Computed values

FeAl2Rh3O9 (P63/mmc); r²SCAN+U; volumetric mass density 6.11 g cm⁻³
YCu3O6 (I41/a); r2SCAN; volumetric mass density 5.54 g cm⁻³; energy relative to the most stable decomposition products 71 meV per atom; atomization energy per atom 4.71 eV per atom
LaTiAs2 (P3, No. 143); r²SCAN+rVV10; volumetric mass density 5.79 g cm⁻³; energy relative to the most stable decomposition products 114 meV per atom; atomization energy per atom 5.16 eV per atom; density of states at the Fermi level 0.41 per eV per atom
ScGeO2(BO3) (Pnnm, No. 58); r2SCAN; volumetric mass density 3.69 g cm⁻³; energy relative to the most stable decomposition products 149 meV per atom; atomization energy per atom 6.12 eV per atom
Ba3Y2P4 (Pnnm); r2SCAN; volumetric mass density 3.99 g cm⁻³; energy relative to the most stable decomposition products 126 meV per atom; atomization energy per atom 4.50 eV per atom
Y2NiSnSe6 (P21/c, No. 14); r²SCAN+rVV10; volumetric mass density 6.12 g cm⁻³; energy relative to the most stable decomposition products 53 meV per atom; atomization energy per atom 4.58 eV per atom
As2Se2S (C2/m, No. 12); r²SCAN+rVV10; volumetric mass density 4.76 g cm⁻³; energy relative to the most stable decomposition products 36 meV per atom; atomization energy per atom 3.04 eV per atom
CaSn(CO3)2 (P-1); r2SCAN; volumetric mass density 3.54 g cm⁻³; energy relative to the most stable decomposition products 100 meV per atom; atomization energy per atom 5.64 eV per atom